At the r2SCAN level, Al8Ge [I4/mmm] shows a volume of 16 Å³ per atom.

At the HSE12s level, CuKSe [Cmcm] (remark: without LO-TO splitting) shows a top optical phonon of 303 cm⁻¹.

According to r2SCAN, Bi2MgRb2Sr [P-4m2] has an energy of formation of -0.7 eV per atom.

At the HSE06+D3(BJ) level, ReSSe3Ti [P3m1] shows a net moment of 0.2 μB per atom.

At the r2SCAN+D3(BJ) level, In5N4 [R-3m] shows an energy of formation of 0.1 eV per atom.

According to WC, In2S3 [R-3c] (remark: doubtful: it includes the strain energy of another functional's geometry) has an energy relative to the C2/m structure of -11.51 meV/atom.

At the PBEsol level, Li3UO4 [I4/mmm] (+1% uniaxial strain along [100]) shows a lowest optical phonon at the zone centre (negative if imaginary) of 158.8 cm⁻¹.

At the LDA level, Fe3Ge [Pm-3m] (+1.6% isotropic strain within the (001) plane) shows a net moment of 1.6 μB per atom. Measurements on unstrained Fe3Ge (cubic, Pm-3m) find a saturation moment per atom of 1.65 μB.

At the PBEsol level, Al2GaY6Zn3 [Immm] shows a longitudinal speed of sound in a polycrystal of 4.865 km/s, a transverse speed of sound in a polycrystal of 2.820 km/s and an elastic Debye temperature of 331.5 K.

According to GFN1-xTB (tight binding), Bi2Te2Se [Cm] has a volume of 29 Å³ per atom.

According to r2SCAN, LaPdPt4 [P-6m2] has a volume of 19 Å³ per atom.

According to HISS, In2BNP2 [Cm] has a calculated band gap of 0.8 eV.

At the r2SCAN level, Ge2Ni2PdV [P4mm] (at 5 gigapascals) shows a lattice constant a of 3.551 Å, a lattice constant c of 6.163 Å, a density of 8.974 g/cm³, a mean distance to the nearest neighbour of 2.396 Å, a shortest distance from Ni to its first shell of neighbours of 2.356 Å and a longest distance from Ni to its first shell of neighbours of 2.817 Å.

At the SOGGA level, ordered In0.125Ga0.875As [R3m] (at the lattice parameters of InGa7P8) shows a calculated band gap of 0.7 eV.

According to HSE12s, BiGaInN [P3m1] (remark: doubtful) has a mean Fermi velocity of 10.28 10⁵ m/s.

According to PBEsol, SrCaPd2O6 [Amm2] has a volume of 12 Å³ per atom.

According to PET-OMAD-S (machine-learned potential), ordered In0.4Ga0.2Al0.4As [I-4m2] has a shear modulus (Hill average) of 29.61 GPa, a Young's modulus (Hill average) of 76.36 GPa, an elastic constant C11 of 107.5 GPa, an elastic constant C12 of 26.64 GPa, an elastic constant C13 of 47.44 GPa and an elastic constant C33 of 86.60 GPa.

According to vdW-DF3-opt2, ordered PbGe3.5Si1.5 [P3m1] has a density of states within about 0.4 eV of the Fermi level of 0.194 states/eV per atom.

According to HSE06, FeLaMnPb2 [I-4m2] (remark: not the ground state; without LO-TO splitting) has a top optical phonon of 175 cm⁻¹.

According to HSE03, Ba2CuO3 [Immm] has a volume of 17 Å³ per atom.

At the HSE06 level, InO4Sb [F-43m] shows an energy of formation of -1.2 eV per atom.

According to vdW-DF2, ZnLa3O [Pm-3m] (remark: without LO-TO splitting) has a top optical phonon of 346 cm⁻¹.

At the LDA level, SiSr2Zn [Amm2] shows a density of states within about 0.2 eV of the Fermi level of 0.651 states/eV per atom and a mean Fermi velocity of 2.193 10⁵ m/s.

According to r2SCAN, MgPbS4SnZn [P2/m] has a lowest optical phonon at the zone centre (negative if imaginary) of -43.52 cm⁻¹.